Computed values

We ran r²SCAN on CuAu-ordered AlGaN2 (external pressure of 12 GPa) and found that its average electron effective mass is 0.31 m₀.
When MgGeN2 (space group I-42d) is calculated with LDA, the average electron effective mass is 0.25 m₀.
We ran LDA on NbCs2RbO4 (space group No. 121) and found that its average electron effective mass is 0.51 m₀.
We ran PBEsol on MgCd2SbClI2 (space group Pm) and found that its average electron effective mass is 0.20 m₀.